Computed values

crystal, space group, system, experimental value, method, remark, result
ordered Ga₀.₂₅Al₀.₇₅N, Pm, absolute temperature 300 K, -, r²SCAN, -, lattice contribution to the thermal conductivity parallel to a 120 W/mK; lattice thermal conductivity along [010] 180 W/mK; lattice thermal conductivity κ_l in the c direction 130 W/mK
YNi4Al, Cmmm, -, -, r²SCAN, -, plasma frequency 4.0 eV; rms electron speed at E_F 0.41 ×10⁶ m/s; ω_log 19 meV; root-mean-square phonon energy ħω_2 weighted by electron–phonon coupling 22 meV; Eliashberg function moment 2∫ω α²F(ω) dω 86 meV²; λ-weighted median phonon energy 18 meV
ZnBeTe2, Pna21, -, -, r²SCAN and r²SCAN+rVV10, signs depend on the cell's orientation, r33 (ionic) -0.26 pm/V; r23 (ionic) -0.18 pm/V; r42 (ionic) -0.01 pm/V; r51 (ionic) -0.05 pm/V; r13 (ionic) 0.01 pm/V
Ho₂Te₄O₁₁, C2/c, absolute temperature 600 K, -, r²SCAN, -, median heat-carrier MFP 14 nm; median velocity of the phonons responsible for heat conduction 2.4 km/s; thermal-conductivity-weighted median phonon lifetime 5.7 ps
wurtzite LaN, -, -, -, r²SCAN, signs depend on the cell's orientation, d33 (SHG) 34.7 pm/V; d31 (SHG) -13.9 pm/V
C₆H₉N₃S₃, P6₃/m, -, -, r²SCAN+rVV10, -, maximum phonon wavenumber 3136 cm-1; arithmetic mean of the phonon frequencies 1058 cm-1; Debye temperature Θ_D based on the mean phonon frequency ⟨ω⟩ 2030 K; width of the widest forbidden frequency range between phonon bands 1510 cm-1; zero-point vibrational energy 196.8 meV per atom; heat capacity per unit mass at constant volume and 298 K 1.01 J g⁻¹ K⁻¹
La2CoTiO6, P21/c, -, "static permittivity = 30 (complex perovskite, at microwave frequency)", r²SCAN+U and HSE06, -, static relative permittivity 30.2
RePbO₄Cl, Pmn2₁, holes, -, r²SCAN with spin–orbit coupling, -, "Seebeck coefficient (1e+18 cm⁻³ doping, 900 K) 793 uV/K; Seebeck coefficient (1e+19 cm⁻³ doping, 900 K) 595 uV/K; Seebeck coefficient (1e+20 cm⁻³ doping, 900 K) 397 uV/K; Seebeck coefficient (1e+21 cm⁻³ doping, 900 K) 203 uV/K"